Computed values

We ran WC on tetragonal CsKH2Br4 in I422 and found that its volume is 30.8 Å³ per atom.